Calculated properties

HSE06 on r2SCAN geometries gives an O atom (bonded to 3 Ga; to 1 In and 3 Ga without the defect; 3.38 Å from the defect) at an O vacancy (charge +2; the missing O was bonded to 1 In and 2 Ga; nearest metals Ga at 2.1 Å, In at 2.2 Å, Ga at 2.4 Å, Zn at 3.0 Å and Ga at 3.0 Å) in amorphous InGaZnO4 (cooled at 270 K/ps) (remark: such values missed their lab check; a learned potential made the glass; includes a lasting rearrangement of the glass) a C_Q(¹⁷O) of 4.33 MHz.